* yttrium–cesium neutral-atom pair in isolation, lowest state found, impact parameter b = 0, vs. E$_{cm}$: scalar-relativistic r²SCAN (remark: not checked against measurements) minimum interatomic separation R$_{min}$ in a collision at 1000 eV 0.707 Å, minimum interatomic separation R$_{min}$ in a collision at 3000 eV 0.502 Å
* Mo on Ir(111) in pseudomorphic registry: rev-vdW-DF2 (remark: the same calculation in r2SCAN+rVV10 missed its lab check on wetting) differential formation energy per atom of monolayer 1, unstrained bulk metal reference (wetting if negative) 0.00 eV, energy cost per atom of growing monolayer 2 from strain-free bulk metal 0.28 eV, energy cost per atom of growing monolayer 3 from strain-free bulk metal 0.35 eV, first-monolayer wetting energy per unit area relative to the bulk metal (negative = wetting) -0.01 J/m^2, monolayer binding energy per adatom, relative to atoms in vacuum, for the first ML (> 0 if bound) 6.76 eV, energy cost per atom of placing the first monolayer in the second layer, with the substrate's top layer above it -0.88 eV
* HF adsorbed on amorphous Ta2O5 with 4.7 OH per nm², coverage 0.79 per nm², intact: RPBE-D3//r²SCAN+rVV10 (remark: not checked against measurements; one small patch, and a learned potential made the glass; the surface is metastable, as it has a lower form) adsorption energy (negative if bound) -0.80 eV
* gaseous Al(NCO), name: (isocyanato)aluminium: B2GP-PLYP-D3(BJ)//ωB97X-D3(BJ) (remark: not checked against measurements; more diffuse functions might bind the anion more) adiabatic electron affinity (AEA) 0.20 eV, anion vertical electron detachment energy (VEDE) 0.27 eV
* decomposition of adsorbed Ru(tmm)(CO)$_2$ to adsorbed Ru(CO)$_2$ and adsorbed trimethylenemethane on Ru(0001), tmm: trimethylenemethane: harmonic transition-state theory on rev-vdW-DF2 (remark: this method missed its lab check on barriers; the saddle has no imaginary mode on a rigid slab) log10(k$_1$/s⁻¹), forward step, T = 200 °C 7.5, log10(k$_1$/s⁻¹), forward step, T = 300 °C 8.4, log10(k$_1$/s⁻¹), forward step, T = 400 °C 9.1, common logarithm of the rate constant of the back reaction in s⁻¹ per site, at 300 °C and unit coverages 5.0
* gaseous BMe2(AsH3)⁺, singlet, cation of: (arsine)dimethylboron: ωB97X-D3(BJ) Hirshfeld partial charge on boron 0.24 e, Hirshfeld charge per methyl ligand 0.06 e, Hirshfeld charge on the arsine ligand 0.63 e
* gas-phase dissociative electron attachment e⁻ + Si(OMe)3(OiPr) → Si(OMe)2(OiPr)⁻ + OCH3: r²SCAN-D4//ωB97X-D3(BJ) (remark: not checked against measurements) 0 K thermochemical threshold energy 3.70 eV
* the gas-phase reaction WO2F2 + H2 → WO2HF + HF: transition-state theory on r²SCAN-D4//PBE0-D3(BJ) (remark: not checked against measurements) decadic logarithm of the rate per molecule (s⁻¹) at T = 200 °C with 100 Pa of the co-reactant -10.8, decadic logarithm of the rate per molecule (s⁻¹) at T = 300 °C with 100 Pa of the co-reactant -8.2, decadic logarithm of the rate per molecule (s⁻¹) at T = 400 °C with 100 Pa of the co-reactant -6.4
* N$_2$H$_4$ adsorbed on Rh(111) with a precoverage of 4.0 NH nm⁻², supercell area of 1.01 nm²: optB88-vdW//rev-vdW-DF2 (remark: the same calculation in rev-vdW-DF2 missed its lab check on clean surfaces) adsorption energy E$_{ads}$ (negative = bound) -1.22 eV, ΔE$_{ads}$ relative to the clean surface (positive = weaker adsorption) 0.30 eV
* gaseous ZrH3: ωB97M-V//PBE0-D3(BJ) ground-state 2S+1 2
* h-BN-like Al$_{0.67}$Sc$_{0.33}$N with 16.7% B substitution on the cation sublattice, layers constrained to be planar, epitaxially strained to the (0001) plane of the wurtzite phase at +3% biaxial strain, single Al$_{24}$Sc$_{16}$B$_8$N$_{48}$ SQS: DFT-PBEsol (remark: not checked against measurements) relative energy with respect to the wurtzite film 154.0 meV per formula unit
* otherwise clean Si(001)-2×1, strained by −3.0% in its plane, reaction SiH2* → SiH* + H* (decomposition of an adsorbed fragment; the group's H moves to a surface Si atom that is two bonds from its site) bridging the two atoms of one dimer (Si and Si), 2.22 nm² cell: r²SCAN+rVV10 (remark: this method missed its lab check on barriers; the path was followed in a higher electronic state) activation energy 1.07 eV, reverse activation energy 0.94 eV
* interfacial C in the Ru(0001)/two-layer graphene coincidence supercell, solute density one per 0.82 nm², 13:16 coincidence cell, 13.9° rotation, graphene strained by -1% and -1%: RPBE+D4 (remark: not checked against measurements; an idealized interface, with no sites tried inside the graphene) solute trapping energy at the most stable trap site relative to an interstitial site in bulk Ru, negative if trapped -0.47 eV
* quartz (silica) (#154), (Sn$_{Si}$–Va$_{O}$) defect complex, charge +1, spin 1/2, about C1 symmetry, nucleus: Sn with 3 O at 1.93 to 1.95 Å, part of the defect and with the most spin: DD-PBE0 on HSE06 geometries (remark: this charge is never the stable one; the isotropic part lacks core polarization) isotropic ¹¹⁹Sn hyperfine coupling constant A$_{iso}$ -13483 MHz, axial component b of the tin-119 hyperfine tensor (A∥ = A$_{iso}$ + 2b) -376 MHz
* amorphous In-Ga mixed oxide with a molar In-to-Ga ratio of 1:2, O atom (bonded to 2 In and 1 Ga; 3.13 Å from the defect) at interstitial H (charge -1; as a hydroxyl; nearest metals Ga at 2.4 Å, In at 2.5 Å, In at 2.8 Å, Ga at 2.9 Å and Ga at 3.0 Å): HSE06 on r²SCAN geometries (remark: such values missed their lab check; a learned potential made the glass; it may ionize in a larger cell; metals trap two of the electrons, and in HSE06 such forms are almost never as stable as charge +1) C_Q(¹⁷O) 5.41 MHz
* aqueous conversion of [Fe(C4H4O6)(H2O)3] (octahedral, quintet, ligand bound by 1 alcohol OH and 2 carboxyl O, protonated at alcohol O and coordinated alcohol O) to [Fe(C4H4O6)(H2O)5] (octahedral, quintet, ligand bound by 1 carboxyl O, protonated at alcohol O ×2), balanced by liquid water; ligand, in any protonation state: L-tartrate: r²SCAN-D4/SMD//B3LYP-D4 with no outer waters (remark: not checked against measurements) Gibbs energy change under standard-state conditions at 25 °C 0.8 kJ mol⁻¹
* In$_2$O$_3$ in the amorphous state, In atom (bonded to 5 O and 1 H; to 6 O without the defect; 2.03 Å from the defect) at an O vacancy holding one H (charge +1; as H on metal; the missing O was bonded to 4 In; nearest metals In at 2.0 Å, In at 2.1 Å, In at 2.4 Å, In at 2.4 Å and In at 3.7 Å): DFT (r2SCAN) (remark: such values missed their lab check, which had only other elements; a learned potential made the glass) ¹¹⁵In quadrupolar coupling constant C_Q 95 MHz, electric field gradient asymmetry parameter 0.85
* initially clean rutile TiO$_2$(110) with 7.8 adsorbed HCl molecules per nm², reaction HCl(g) → HCl(surface, split or whole), 1.15 nm² supercell: RPBE//r²SCAN+rVV10 (remark: not checked against measurements; a rebuilt layer, which a real surface needn't reach; sensitive to the slab's thickness) avg. reaction energy, zero to current coverage -0.16 eV, mean energy change of the reaction on going from 5.2 nm⁻² to this coverage 0.11 eV
* S occupying the Ni sublattice at the Σ9 (221)[1$\bar{1}$0] symmetric tilt boundary of CsCl-structured NiAl, 1.35 at/nm² of solute: DFT-PBEsol (remark: not checked against measurements; a lower structure may exist) segregation energy from the same sort of site in bulk NiAl (negative if bound) at the most stable site -1.06 eV
* anatase TiO2 with 2 Al for Ti and 1 O vacancy in 8 formula units, lowest arrangement found, (001) film at 0% biaxial strain, space group P-1, the ideal anatase cell's axes a ≤ b, single domain at 0 K and fixed strain: DFT-PBEsol (remark: the same calculation in r2SCAN+rVV10 missed its lab check; the anatase cell is partly reconstructed) out-of-plane dielectric constant between fields of ±1 MV/cm 19.2, through-thickness polarization induced by a 1 MV/cm field 1.61 μC/cm2, capacitive energy density at 1 MV/cm (E ⊥ film plane) 0.80 J/cm³
* gas-phase dissociation (CH2SiCl2)2 → C2H3Cl4Si2 (SMILES Cl[Si]1(Cl)[CH][Si](Cl)(Cl)C1) + H, parent molecule: 1,1,3,3-tetrachloro-1,3-disilacyclobutane: PBE0-D3(BJ)//ωB97X-D3(BJ) (remark: not checked against measurements) bond dissociation energy (BDE) at 0 K 4.11 eV
* amorphous In-Zn oxide (In:Zn = 1:1), O atom (bonded to 2 In and 2 Zn; 2.74 Å from the defect) at an O vacancy holding one H (charge -1; as H on metal; the missing O was bonded to 2 In and 1 Zn; nearest metals In at 1.6 Å, In at 1.8 Å, Zn at 2.3 Å, In at 3.2 Å and In at 3.3 Å): DFT (r2SCAN) (remark: such values missed their lab check; a learned potential made the glass; the structure isn't a minimum in HSE06; it may ionize in a larger cell; metals trap two of the electrons, and in HSE06 such forms are almost never as stable as charge +1) C_Q(¹⁷O) 1.44 MHz, electric field gradient asymmetry parameter 0.40
* the midpoint of the slip by 1/6[11-2] on (111) in a random fcc Au0.917In0.083 alloy, without segregation: DFT (r2SCAN) (remark: rough) dilatation normal to the fault 0.09 Å
* β-Si3N4(0001) with 6.0 NH2 and 6.0 NH per nm², reaction N-Ti(NMe2)3* + NH3 → N-Ti(NH2)(NMe2)2* + HNMe2 (co-reactant's ligand exchange; following N-H* + Ti(NMe2)4 → N-Ti(NMe2)3* + HNMe2; the grafted Ti is bonded to one NH of the surface), 1.50 nm² cell: transition-state theory on RPBE//r²SCAN+rVV10 (remark: r2SCAN+rVV10 missed its lab check on barriers) log10 of the reaction rate per free site in s⁻¹ from the gas at 1 Torr and 100 °C -10.6, log10 of the reaction rate per free site in s⁻¹ from the gas at 1 Torr and 200 °C -7.8, log10 of the reaction rate per free site in s⁻¹ from the gas at 1 Torr and 300 °C -6.0, log10 of the reaction rate per free site in s⁻¹ from the gas at 1 Torr and 400 °C -4.7